1. PbMgI4 in P2/m: r²SCAN+rVV10 ρ 5.31 g/cm³, formation energy with respect to competing phases 19 meV atom⁻¹, cohesive energy 2.75 eV per atom
2. neodymium aluminum fluoride NdAlF6 in R-3: r²SCAN ρ 4.06 g/cm³
3. TbNiIrAs2 in P4/nmm: r²SCAN ρ 11.22 g/cm³, formation energy with respect to competing phases 60 meV atom⁻¹, electronic density of states at the Fermi level N(EF) 0.26 per eV per atom
4. Ba7In4HfNb4O24 in R3m: r²SCAN ρ 6.86 g/cm³, cohesive energy 6.02 eV per atom
5. WMn2Zn in Fm-3m: GGA-PBEsol ρ 12.02 g/cm³, formation energy with respect to competing phases 176 meV atom⁻¹, electronic density of states at the Fermi level N(EF) 0.84 per eV per atom
6. Ba3SnSi3Se in Pnma: r²SCAN+rVV10 ρ 4.46 g/cm³, formation energy with respect to competing phases 51 meV atom⁻¹, cohesive energy 4.36 eV per atom
7. MnFeCo2 intermetallic in P4/mmm: r²SCAN ρ 8.28 g/cm³, formation energy with respect to competing phases 15 meV atom⁻¹, cohesive energy 4.53 eV per atom, electronic density of states at the Fermi level N(EF) 0.31 per eV per atom
8. TaB in Cmcm: GGA-PBEsol ρ 14.34 g/cm³, electronic density of states at the Fermi level N(EF) 0.22 per eV per atom; vs observed: density 14 g/cm³ (CrB type, pycnometer)
9. strontium hafnium sulfide SrHf20S12 in P2/m: r²SCAN ρ 10.01 g/cm³, formation energy with respect to competing phases 47 meV atom⁻¹, cohesive energy 6.25 eV per atom, electronic density of states at the Fermi level N(EF) 0.22 per eV per atom
10. cesium magnesium sulfide Cs2Mg2S3 in C2/m: r²SCAN+rVV10 ρ 3.34 g/cm³, formation energy with respect to competing phases 23 meV atom⁻¹, cohesive energy 3.64 eV per atom
11. copper ruthenium iodide Cu2RuI5 in Cm: revTPSS ρ 6.16 g/cm³, electronic density of states at the Fermi level N(EF) 0.74 per eV per atom
12. Rb4Bi2Hf2O9 in R-3m: r²SCAN ρ 6.83 g/cm³, cohesive energy 4.99 eV per atom
13. SrPtZn intermetallic in P6_3/mmc: r²SCAN ρ 8.20 g/cm³, formation energy with respect to competing phases -33 meV atom⁻¹, cohesive energy 3.76 eV per atom, electronic density of states at the Fermi level N(EF) 0.36 per eV per atom
14. inverse perovskite Ba3PbO: r²SCAN+rVV10 ρ 6.50 g/cm³, formation energy with respect to competing phases -67 meV atom⁻¹, cohesive energy 4.17 eV per atom, electronic density of states at the Fermi level N(EF) 0.02 per eV per atom
15. ordered InTe0.5Se0.5 in R3m: r²SCAN ρ 5.31 g/cm³, formation energy with respect to competing phases 20 meV atom⁻¹, cohesive energy 2.96 eV per atom
16. Zn2InTaN4 in I-42m: r²SCAN+rVV10 ρ 7.65 g/cm³, formation energy with respect to competing phases 3 meV atom⁻¹, cohesive energy 4.77 eV per atom
17. Ti8Os4Ir8Ge3Si5 in R3m: r²SCAN ρ 11.95 g/cm³, formation energy with respect to competing phases 15 meV atom⁻¹, cohesive energy 6.62 eV per atom
18. InRe3N6 in P63/mcm: r²SCAN ρ 10.65 g/cm³, formation energy with respect to competing phases -87 meV atom⁻¹, cohesive energy 5.47 eV per atom
19. Sc3Mg2Mo6In4C6 in P-3c1: r²SCAN ρ 6.67 g/cm³, formation energy with respect to competing phases 46 meV atom⁻¹, cohesive energy 5.27 eV per atom, electronic density of states at the Fermi level N(EF) 0.42 per eV per atom
20. zirconium germanide Zr5Ge3 in P6_3/mcm: r²SCAN ρ 7.04 g/cm³, formation energy with respect to competing phases -12 meV atom⁻¹, cohesive energy 5.89 eV per atom, electronic density of states at the Fermi level N(EF) 0.42 per eV per atom; vs observed: density 7.29 g/cm³ (Mn5Si3 type, x-ray density)
21. wurtzite MgSe: r²SCAN+rVV10 ρ 3.29 g/cm³, formation energy with respect to competing phases 19 meV atom⁻¹, cohesive energy 3.71 eV per atom; vs observed: MgSe (phase not stated): density 4.21 g/cm³, cohesive energy 662 kJ/mol, or 3.43 eV per atom (heats of formation)
22. Ta3Ru8Sn5 in Cmmm: r²SCAN ρ 12.55 g/cm³, formation energy with respect to competing phases 27 meV atom⁻¹, cohesive energy 5.92 eV per atom, electronic density of states at the Fermi level N(EF) 0.33 per eV per atom
23. silver gold scandium oxide Ag2AuSc3O6 in P-3m1: r²SCAN ρ 6.46 g/cm³, cohesive energy 5.67 eV per atom
24. cesium zinc telluride Cs2ZnTe2 in P-4m2: r²SCAN+rVV10 ρ 5.11 g/cm³, formation energy with respect to competing phases 168 meV atom⁻¹, cohesive energy 2.56 eV per atom